B3LYP-D4/C-PCM predicts that the second transition state in the aqueous cleavage of the Ge-O bond of Ge(OH)2F-OSiH3 (a cluster model of SiGe's oxide) by H3PO4 (3 further explicit waters, etchant at 1 mol/L, associative path; at this point: H transfer) has a Ge–O_LG distance (LG: leaving group) of 1.943 Å and an unsigned wavenumber of the imaginary mode of 553 cm⁻¹.
r²SCAN predicts that a Zn atom (bonded to 4 O at 1.89 to 2.24 Å) in In-Ga-Zn oxide (amorphous, 10:1:1 metal atomic ratio) (defect-free, melt-quenched sample 2) (remark: such values missed their lab check; a learned potential made the glass) has a C_Q(⁶⁷Zn) of 30.4 MHz and an EFG asymmetry parameter η of 0.70.
r²SCAN+rVV10 gives a shorted capacitor of wurtzite Al0.75Sc0.25N (0001) between Ti-ended TiB2(0001) electrodes (8 cation planes thick, ordered alloy with zigzag chains of the rarer cation, AlB2-type TiB2 strained to fit the film, abrupt single-domain model) (remark: not checked against measurements; the electrode is strained by up to 6.8%) a zero-field out-of-plane polarisation of the structure at the film centre, referenced to the layered hexagonal structure of 119.4 μC/cm², a dielectric displacement at the film centre of 120.7 μC/cm² and an out-of-plane strain at the film center relative to bulk with the same in-plane lattice parameters of 0.2 %.
HSE06 gives a pair made of an Al-on-Si substitution and a missing C atom (AlSi–VC) in 4H-SiC (4H polytype, charge 0, spin 1/2, on the hexagonal site of C and the quasi-cubic site of Si, about Cs symmetry, nucleus: Si with 4 C at 1.88 Å, 3.01 Å from the atom with the most spin) (remark: the isotropic part lacks core polarization) a ²⁹Si A-tensor principal component of least magnitude of -24.3 MHz, a ²⁹Si hyperfine parameter A2 (principal values ordered by magnitude) of -25.0 MHz and a largest-magnitude principal value of the ²⁹Si hyperfine tensor of -32.6 MHz.
LAK on r²SCAN geometries gives a Zn atom (bonded to 4 O and 1 H; to 4 O without the defect; 1.99 Å from the defect) at an O vacancy holding two H (charge 0; as two H on metals; the missing O was bonded to 2 In and 1 Zn; nearest metals In at 2.1 Å, In at 2.1 Å, Zn at 2.2 Å, In at 3.2 Å and Zn at 3.2 Å) in In-Ga-Zn oxide (amorphous, 5:1:3 metal atomic ratio) (remark: such values missed their lab check; a learned potential made the glass) a C_Q(⁶⁷Zn) of 17.4 MHz.
ωB97M-V/C-PCM//B3LYP-D4 predicts that the aqueous cleavage of the Sn-O bond of Sn(CH3)(OH)2-OSn(OH)2CH3 (a cluster model of a tin-oxo resist) by H2O2 (keeping its O-O bond) (3 further explicit waters, etchant at 1 mol/L, a path on which the metal first binds the new group) (remark: this method missed its lab check; the metal has fewer neighbors than in many solids, so may react far more easily than its film; the metal may hold too few waters; ωB97M-V's barriers on metals are below measured ones; forms with a further bridge, which can be much lower, were left out) has a Gibbs energy of activation at 25 °C taken as the largest increase from the reactants or any preceding minimum of 37.0 kJ/mol and a log10 of the reaction rate per bond in 1/s from the Eyring equation at 25 °C with 1 M etchant of 6.3.
r²SCAN+rVV10 gives the reaction O-H* + HfCl4 → O-HfCl3* + HCl at a full inhibitor layer of butanal (bound by butanal + H* → C4H9O*; 3.0 per nm²) on hydroxylated monoclinic ZrO2(-111) facet bearing 4.5 bridging OH groups per square nanometer (1.33 nm² supercell) (remark: not checked against measurements; a lower path may exist; from a constrained structure, not a true saddle; the top may be a constrained point on the way into the layer) a transition-state level, with the zero of energy at the separated reactants of -0.20 eV and a change in transition-state energy on inhibition, inhibited minus uninhibited, most favourable site on each surface of 2.16 eV.
r²SCAN+rVV10 gives NH3 on rutile SnO2(110) with a fluorinated surface of 4.7 terminal and 4.7 bridging F per nm² (molecular adsorption, coverage 0.78 nm⁻²) a shortest adsorbate–surface N–Sn distance of 2.26 Å, a shortest H-bond distance r(H···F), adsorbate N-H donor of 2.01 Å and a largest N-H bond length change upon adsorption of 0.007 Å.
LC-ωPBE-D3(BJ)/SMD//B3LYP-D4 gives Si–O bond cleavage in Si(OH)3-OSiF3 (a cluster model of SiO2) by H3PO4 in aqueous solution (3 additional explicit H₂O, etchant at 1 mol L⁻¹, associative reaction path) (remark: this method missed its lab check; the change with temperature is unreliable) a log10 of the reaction rate per bond in 1/s from the Eyring equation at 80 °C with 1 M etchant of 0.8 and a log10 of the reaction rate per bond in 1/s from the Eyring equation at 160 °C with 1 M etchant of 0.9.
ωB97M-V/SMD//B3LYP-D4 gives the aqueous reaction H3PO4 + Si(OH)3(OAl(OH)2(H2O)) → Si(OH)3(OP(O)(OH)2) + Al(OH)3(H2O) (undissociated molecules at 1 mol/L in pure water, no explicit solvent) (remark: checked against only a few measurements) a ΔG of reaction (25 °C) of 23.4 kJ/mol and a reaction energy (electronic, no ZPE or thermal corrections) of 30.6 kJ/mol.
harmonic transition-state theory on rev-vdW-DF2 predicts that CH2OH(ads) → CH2(ads) + OH(ads) on mixed-terminated (Al/Co) CoAl(110) (remark: this method missed its lab check on barriers) has a log10 of the forward rate constant in s⁻¹ at 200 °C of 12.3, a log10 of the forward rate constant in s⁻¹ at 300 °C of 12.4, a log10 of the forward rate constant in s⁻¹ at 400 °C of 12.6 and a log10(k_rev/s⁻¹) at 300 °C, per site at unit coverages of 3.1.
r²SCAN+rVV10 predicts that Mo_3 on single-layer MoTe2 (most stable cluster geometry obtained, surface reaction not included) (remark: this method missed its lab check; the flat form isn't level) has a formation energy per atom with respect to bulk metal of 3.60 eV and a cluster binding energy per atom with respect to atoms in vacuum (> 0 if bound) of 2.39 eV.
RPBE//rev-vdW-DF2 gives I_ad on the Si-terminated (112) facet of tetragonal MoSi2 (remark: the same calculation in rev-vdW-DF2 missed its lab check) a binding energy to the surface (negative if bound) of -2.32 eV and a ΔE_form (ref. HI(g) and H2(g)) of -1.29 eV.
ωB97M-V/SMD//B3LYP-D4 predicts that the fourth transition state in the aqueous cleavage of the Si-N bond of Si(NH2)2F-NHSiH3 (a cluster model of silicon nitride) by HF2⁻ (3 further explicit waters, etchant at 1 mol/L, associative path; at this point: H transfer) has a WBI of the Si–N bond to the leaving group of 0.38, an IAO-derived charge of the silicon center of 1.86 e and a partial charge on the leaving nitrogen from intrinsic atomic orbital analysis of -0.93 e.
PBEsol gives the band of the Si-Cl stretch of Cl bonded to Si (mixed with the skeletal bend at Si bonded to two C, Cl and O; one mode per cell) at the reacting site after the step O-H* + SiMe3Cl → O-SiMe2Cl* + CH4 on α-cristobalite SiO2(101) with 4.9 single silanols per nm² (1.6 nm² cell) (remark: the product may have lower forms) a ⟨d⟩ of the stretching bonds of 2.125 Å.
B3LYP-D4/C-PCM gives the transition state in the aqueous oxidation of the Si-Ge bond of Si(GeH3)3-GeH3 (a cluster model of SiGe) by peracetic acid (3 further explicit waters, etchant at 1 mol/L, one-step oxidation; at this point: Si-O forms, Ge-O forms, Si-Ge breaks, O-O breaks and H transfer) a Si–Ge_LG distance (LG: leaving group) of 2.496 Å, an unsigned wavenumber of the imaginary mode of 479 cm⁻¹, a r(Si–O, forming) of 1.844 Å and a bond angle between the attacking and departing groups of 71 deg.